First-principles data

LaLiSbH (P4/nmm, #129)
functional: DFT (r2SCAN)
energy above the convex hull: 21 meV/atom
cohesive energy E_c: 3.64 eV per atom
mass per unit volume: 5.53 g/cm^3
formation energy per atom including spin-orbit coupling: -1.042 eV per atom

Cu2LiNaCl4 (I-42m, #121)
functional: DFT (r2SCAN)
ΔE_f: -1.28 eV per atom

SnAu4Ca2Ge3 (P-4m2, #115)
functional: DFT (r2SCAN)
plasma energy: 5.11 eV
Fermi velocity v_F (rms): 7.75 ×10⁵ m/s
resistivity–mean free path product (ρλ): 15.3 ×10⁻¹⁶ Ω m²
minimum plasma energy ħω_p: 5.02 eV
max. plasma freq.: 5.15 eV
resistivity–mean free path product along the best axis: 14.7 ×10⁻¹⁶ Ω m²

Sc2FeNiC (P4/mmm)
functional: DFT (r2SCAN)
d ln M/d ln V: 1.73
K: 121 GPa

C4H8N2O2S (P-1, #2)
functional: r2SCAN+rVV10
average Bader charge of C: 0.26 e
average Bader charge of H: 0.14 e
average Bader charge of O: -0.59 e
average Bader charge of N: -0.58 e
average Bader charge of S: 0.16 e

Ni5MgB2 (Immm, #71)
functional: DFT (r2SCAN)
Im ε_inter at ħω = 0.5 eV: 62
Im ε_inter at ħω = 0.75 eV: 40
Im ε_inter at ħω = 1 eV: 44
Im ε_inter at ħω = 1.25 eV: 36
Im ε_inter at ħω = 1.5 eV: 32
Im ε_inter at ħω = 2 eV: 18

AlGa2Sr (Pnma, #62)
functional: DFT (r2SCAN)
Im ε_inter at ħω = 3 eV: 20
Im ε_inter at ħω = 5 eV: 6.1

CaAg2RuF8 (P2/m)
functional: DFT (r2SCAN)
volume per atom: 14.5 Å³/atom